First-principles data

According to r²SCAN, Mg₁₅GaTe₁₆ (space group C2/m) has a magnetization M of 0.00 Bohr magnetons per atom. According to HSE06, ZnGaZrN₃ (space group P6₃mc) has a magnetization M of 0.00 Bohr magnetons per atom. At the r²SCAN level, Sr₄Ru₄O₁₁(010) surface (space group Pm) (remark: on the SrO side of (010), next to O and Sr) shows an Ea(H₂* dissociation, r2SCAN) of 0.17 eV, a H₂ dissociation barrier starting from the gas-phase molecule at the r2SCAN level of 0.07 eV, a dissociative chemisorption energy of H₂ with fragments on neighbouring sites at the r²SCAN level of 0.02 eV and a r²SCAN transition state energy for dissociative chemisorption of H₂ of 0.07 eV. According to r2SCAN+rVV10, LiHgZnInSe₂S₂(021) surface (space group P1) has a surface energy γ of 0.54 J m⁻². According to HSE06, SrCaTi2O6 (space group R3) has a theoretical bandgap of 4.14 eV. At the r²SCAN level, CsZnAmS3 (space group Cmcm) (remark: the magnetic order is undecided) shows a magnetization M of 1.00 Bohr magnetons per atom. According to r²SCAN, Be₂Si₂C₃ (space group P-4m2) has a bulk modulus B0 of 220 GPa. At the HSE06 level, Rb2MgSiTe2Se2 (space group Fmm2) shows a theoretical bandgap of 2.59 eV.